Calculated properties

crystal, case, method, remark, result
a-SiO2 with 4.1 surface OH sites per nm², "band of the rock of SiH3 bonded to O (2 modes per cell) at the reacting site before the step O-H* + O-SiH3* → (O)2SiH2* + H2 (earlier: SiH3(NiPr2) binds at O-H and loses NiPr2 as HNiPr2), 1.5 nm² cell", DFT-PBEsol, "such values missed their lab check in r2SCAN+rVV10; one small patch, and a learned potential made the glass; less sure, as it couples to atoms that were held", intensity-weighted average harmonic wavenumber 702 cm⁻¹
H-terminated Si(111) (one H per surface Si atom), "band of the umbrella of CH3 bonded to Si (3 modes per cell) at the reacting site after the step Si-H* + SiMe3(NMe2) → Si-SiMe3* + HNMe2, 1.2 nm² cell", DFT-PBEsol, the product may have lower forms, intensity-weighted average harmonic wavenumber 1198 cm⁻¹
h-BN, "complex of a nitrogen antisite on the boron site and interstitial hydrogen, at the measured lattice, charge +1, C3v symmetry, local vibrational mode: the only one, mainly a stretch of N-H", DFT-PBEsol, -, harmonic vibrational frequency 2663 cm⁻¹
"OH-covered monoclinic HfO2(-111) (2.3 terminal OH nm⁻², 2.3 bridging OH nm⁻²)", "band of the antisymmetric Hf-O stretch of O bonded to three Hf (mixed with the skeletal bend at Hf bonded to Cl and six O; one mode per cell) at the reacting site before the step O-HfCl3* + H2O → O-HfCl2(OH)* + HCl (earlier: HfCl4 binds at O-H and loses Cl as HCl), 1.3 nm² cell", DFT-PBEsol, such values missed their lab check in r2SCAN+rVV10, harmonic frequency 654 cm⁻¹